Calculated properties

| formula | symmetry | system | method | remark | result |
|---|---|---|---|---|---|
| 4H-SiC | P6₃mc | Mg substituting for Si adjacent to vanadium substituting for Si, 4H polytype, charge -2, C1 symmetry, local vibrational mode: the 2nd highest of 4, mostly of atoms other than the defect's Mg, in a phonon gap | r2SCAN | its lab check passed, but had no case like this | harmonic isotopic frequency shift on replacing ²⁴Mg with ²⁶Mg at the defect's Mg site -1.6 1/cm |
| zinc-blende AlAs | F4̄3m | C substituting for As adjacent to Si substituting for Al, charge 0, C3v symmetry, local vibrational mode: the 5th highest of 5 found about its light atoms, in a phonon gap | r2SCAN | its lab check passed, but had no case like this; further local modes may be missing | Δω_harm (²⁸Si→³⁰Si at defect Si) -2.0 1/cm; Δω_harm (¹²C→¹³C at defect C) -0.9 1/cm |
| wurtzite AlN | - | B substituting for Al adjacent to Mg substituting for Al, charge +1, Cs symmetry, local vibrational mode: the highest of 2, mainly a stretch of N-B | r2SCAN | - | Δω_harm (¹¹B→¹⁰B at defect B) 32.4 1/cm; Δω_harm (¹⁴N → ¹⁵N at an N site 1.48 Å from the defect B) -10.1 1/cm |
| α-quartz GeO₂ | - | Si substituting for Ge, charge 0, C2 symmetry, local vibrational mode: the 3rd highest of 10 | r2SCAN | its lab check passed, but had no case like this; may lie within the host's longitudinal optical band | Δω_harm (²⁸Si→³⁰Si at defect Si) -7.0 1/cm |
| ferroelectric orthorhombic HfO₂ | - | N substituting for O adjacent to an interstitial H atom, charge +2, at a 3-fold site of O, C1 symmetry, local vibrational mode: the 2nd highest of 4, a bend or wag of H across its bond to N | r2SCAN | - | H→D isotope shift of the defect's harmonic vibrational frequency -357.3 1/cm; harmonic H/D frequency ratio with the defect's H replaced by D 1.350; Δω_harm (¹⁴N → ¹⁵N at the defect N) -2.0 1/cm; ¹⁶O → ¹⁸O isotope shift of the harmonic frequency for an O atom 1.50 Å from the defect N atom -3.3 1/cm |
| zinc-blende InP | - | N substituting for P adjacent to a P vacancy, charge +1, C1 symmetry, local vibrational mode: the 3rd highest of 3 | r2SCAN | the structure may be metastable in r2SCAN | Δω_harm (¹⁴N → ¹⁵N at the defect N) -12.3 1/cm |
| hexagonal La₂O₃ | P3̄m1 | N substituting for O adjacent to a La vacancy, charge +4, at a 4-fold site of O, C1 symmetry, local vibrational mode: the 3rd highest of 6, mostly of atoms other than the defect's N | r2SCAN | its lab check passed, but had no case like this | Δω_harm (¹⁴N → ¹⁵N at the defect N) -1.1 1/cm |
| wurtzite GaN | P63mc | Be on Ga's site next to interstitial F, charge -1, Cs symmetry, local vibrational mode: the highest of 7, shared by the defect's Be and F | r2SCAN | - | Δω_harm (¹⁴N → ¹⁵N at an N site 2.07 Å from the defect F) -1.7 1/cm |